formula & case & theory & largest N-Sn-O angle [degrees] & O-Sn-O angle [degrees] \\
\hline
gaseous Sn(dmamp)2 & name: bis(1-dimethylamino-2-methyl-2-propoxo)tin & ωB97X-D3(BJ) & 86 & 97 \\